Computed values

- Ga-doped, O-deficient anatase TiO2 (2 Ga_Ti + 1 V_O in 16 f.u.), lowest arrangement found, stress-free, space group P2/m: r2SCAN+rVV10 (remark: not checked against measurements) mean bond distance around Ti 1.935 Å, CN_eff(Ti) 5.8, mean bond distance around Ga 1.919 Å, CN_eff(Ga) 5
- free-standing ZrO2 slab (parent phase: tetragonal P42/nmc, orientation: (112), cation layers: 8), indexed on a 3.6 × 3.6 × 5.2 Å cell, with 3 H2O taken up on each face per 37 Å² cell: LDA on r2SCAN+rVV10 geometries (remark: not checked against measurements) bulk energy of the parent phase with respect to monoclinic P21/c bulk 54.7 meV per cation
- amorphous In-Zn mixed oxide with a molar In-to-Zn ratio of 1:2, O atom (bonded to 4 Zn at 1.95 to 2.03 Å), defect-free, quenched sample 2: HSE06 on r2SCAN geometries (remark: such values missed their lab check; a learned potential made the glass) ¹⁷O quadrupolar coupling constant C_Q 2.44 MHz
- oxygen vacancy (V_O) in low-density amorphous InGaZnO4 (ρ = 5.53 g/cm³), mean over O sites bonded to 2 In + 2 Zn: r²SCAN (remark: a learned potential made the glass; not checked against measurements) energy relative to the average O site, charge +2 -0.04 eV
- silanol-terminated SiO2(101) in the α-cristobalite structure, αOH = 4.9 OH/nm² (single silanols only), reaction O-Hf(C5H5)(NMe2)2* + H2 → O-HfH(C5H5)(NMe2)* + HNMe2 (co-reactant's ligand exchange; following O-H* + HfCp(NMe2)3 → O-Hf(C5H5)(NMe2)2* + HNMe2; the grafted Hf is bonded to one O of the surface), 1.63 nm² cell: transition-state theory on r2SCAN+rVV10 (remark: this method missed its lab check on barriers; a lower path may exist) log10 of the number of barrier crossings per second per free site from the gas at 1 Torr, 100 °C -10.2, log10 of the number of barrier crossings per second per free site from the gas at 1 Torr, 200 °C -7.2, log10 of the number of barrier crossings per second per free site from the gas at 1 Torr, 300 °C -5.3, log10 of the number of barrier crossings per second per free site from the gas at 1 Torr, 400 °C -3.9
- SiH4 adsorbed on Cu(100), with half a layer of Cl in fourfold hollows (c(2×2)), coverage 0.99 per nm², intact: r2SCAN+rVV10 (remark: not checked against measurements) adsorption energy (negative if bound) -0.17 eV
- amorphous In-Zn mixed oxide with a molar In-to-Zn ratio of 1:1, In atom (neighbours O at 2.07, 2.16, 2.20, 2.24, 2.24 and 2.49 Å; nearest metal Zn at 2.89 Å; 3.56 Å from the defect) at interstitial H (charge 0; as H on metal; nearest metals Zn at 1.8 Å, Zn at 1.8 Å, In at 3.6 Å, In at 3.6 Å and Zn at 3.6 Å): r²SCAN (remark: a learned potential made the glass; this method's Ga and In couplings were 30 to 70% too small in two measured radicals; the isotropic part lacks core polarization; this form is never the stable one in HSE06) A_iso(¹¹⁵In) -24.2 MHz, ¹¹⁵In hyperfine interaction along the principal axis of weakest coupling -23.9 MHz, principal value of A(¹¹⁵In) with the second-largest magnitude -24.1 MHz, principal hyperfine parameter Aii of ¹¹⁵In (largest in magnitude) -24.6 MHz
- h-boron nitride, chlorine at the nitrogen position (Cl_N), with the pure elements as reservoirs: rev-vdW-DF2 with HSE06 band edges (remark: not converged with the cell's size; not checked against measurements) defect formation enthalpy with the Fermi energy at midgap 6.71 eV, q minimizing the formation energy E_f(q) at EF = Eg/2 above the VBM 0.00 e
- AlH(CH3)2_ad → AlH(CH3)_ad + CH3_ad on CuAl2(001) (θ phase, Al-terminated, 2.2 preadsorbed acac/nm²), 1.83 nm² cell, acac: acetylacetonate: rev-vdW-DF2 (remark: this method missed its lab check on clean surfaces' barriers; the layer has a lower arrangement that the search missed; the surface itself rearranges; counts from the reactant's rearranged layer; the clean surface's cell may differ in width) transition-state destabilization relative to the clean surface, both energies referenced to the gas (positive = less stable) -0.03 eV
- PF2 + Cl channel of gas-phase PF2Cl dissociation: PBE0-D3(BJ)//ωB97X-D3(BJ) (remark: not checked against measurements) dissociation energy at 0 K 3.65 eV
- aqueous SiH3-OH, before any attack on the bond shown by the dash: ωB97M-V/SMD//B3LYP-D4 Wiberg bond order (WBO) of the silicon–oxygen bond to the leaving group 0.75, intrinsic atomic orbital partial charge on the central silicon atom 1.05 e, IAO charge on the leaving O -0.92 e, E(HOMO) -11.033 eV, lowest virtual orbital energy εL (possibly a diffuse state) 0.998 eV
- orthorhombic Pca2₁ HfO2, (101) film at -3% biaxial strain, uniform polarization reversal with oxygen crossing the cation planes, through Pbcm: LDA (remark: the same calculation in r2SCAN+rVV10 missed its lab check; real films switch at far lower fields) theoretical intrinsic coercivity from the steepest slope of the polarization-reversal path, forward 15.0 MV/cm, homogeneous-switching coercive field from the path's steepest slope, backward 14.9 MV/cm
- a-Si3N4 with 4.3 NH2/nm² and 4.3 NH/nm², reaction N-H* + MoCp2H2 → N-MoH(C5H5)2* + H2 (MoCp2H2 = bis(cyclopentadienyl)dihydridomolybdenum) at a full inhibitor layer of acetylacetone (enol) (bound by Hacac + NH2* → C5H7O2* + NH3; 3.4 per nm²), 1.16 nm² cell, gas at 10 Pa: transition-state theory on r2SCAN+rVV10 (remark: not checked against measurements; from a constrained structure, not a true saddle; its edge-sharing tetrahedra may be unusually reactive; its electronic state is in doubt; one patch of a glass that a learned potential made; the slab has a lower form; with estimated vibrations) log10 A (s⁻¹), reaction from the adsorbed state, 250 °C 11.5, log10 of the rate constant from the adsorbed state in s⁻¹ at 250 °C -50.1
- Mo (molybdenum) (space group Im-3m, #229), freestanding (100) thin film (t = 0.63 nm), 4 atomic layers, with 10.1 F atoms/nm² adsorbed in an ordered layer on the top face: RPBE on rescaled r2SCAN geometries (remark: this method missed its lab check on elements' work functions) average work function of the top and bottom surfaces 4.50 eV
- [CeCl2(OH)(H2O)5] species in an aqueous medium, dodecahedral, doublet: ωB97M-V/SMD//B3LYP-D4 with no outer waters intrinsic atomic orbital (IAO) charge of the Ce atom 1.24 e, average Cl ligand charge (IAO) -0.68 e, mean IAO partial charge on the H₂O ligands 0.13 e, hydroxide ligand IAO charge -0.52 e, maximum hydrogen IAO charge 0.425 e, net spin population (α − β) on Ce 1.01
- gas-phase abstraction reaction of TaI5 with SiCl3 to give TaI4 and SiCl3I: ωB97M-V//ωB97X-D3(BJ) (remark: this method missed its lab check on transition metals' reaction enthalpies; strong spin-orbit coupling is left out) ΔH_rxn at 298 K -150.6 kJ/mol, reaction Gibbs free energy (T = 100 °C, p = 1 bar) -154.5 kJ/mol, reaction Gibbs free energy (T = 200 °C, p = 1 bar) -155.6 kJ/mol, reaction Gibbs free energy (T = 300 °C, p = 1 bar) -156.6 kJ/mol, reaction Gibbs free energy (T = 400 °C, p = 1 bar) -157.7 kJ/mol